Computed values

Crystal, System, Method, Remark, O 1s XPS binding energy referred to the vacuum level of the surface before adsorption and calibrated to a single measured peak [eV], ΔBE(O 1s) vs. the substrate peak [eV]
dehydrated amorphous SiO2 surface exposing strained silicon atoms and bearing 1.4 free OH groups per square nanometer, "surface O atom (bonded to H and Si; 0.8 Å below the adsorbate-free surface's top heavy atom) beside reacted acetylacetone (enol) (split into C5H7O2 (on Si) and H (on O)), θ = 0.69 nm⁻²", PBEsol ΔSCF on r²SCAN+rVV10 geometries, "its lab check passed, but had no case like this; one small patch, and a learned potential made the glass; the surface is metastable, as it has a lower form; other products may be lower", 538.32, 0.14
hydroxylated α-Al2O3(0001) (15.3 bridging OH/nm²), "O atom (in C10H14IrO4; bonded to C and Ir; O-C 1.28 Å, O-Ir 1.99 Å; one of 2 alike) of the adsorbed product of the step O-H* + Ir(acac)3 → O-Ir(acac)2* + Hacac, θ = 0.73 nm⁻²", PBEsol ΔSCF on r²SCAN+rVV10 geometries, "its lab check passed, but had no case like this; the product may have lower forms", 536.47, 2.13